{"formula": "Ta2Nb2Pt", "sg": "Cm", "xc": "PET-OMat-S (machine-learned potential)", "modulus of rigidity (Hill average) [GPa]": 63.03, "E_VRH [GPa]": 170.9, "highest phonon frequency at q = 0 for the cell used in the calculation [cm-1]": 224.9, "enthalpy of mixing ΔH_mix from the I4/m end members Ta4Pt and Nb4Pt [meV/atom]": -1.539, "ν_VRH": 0.355, "isotropic aggregate VP [km/s]": 4.488}
{"formula": "NaAg3ZrSe4", "sg": "P-43m", "case": "+2% biaxial strain in the (111) plane", "xc": "r2SCAN+D3(BJ)-ATM", "mean clamped-ion dielectric constant": 5.185, "zero-frequency electronic refractive index (directional average)": 2.277}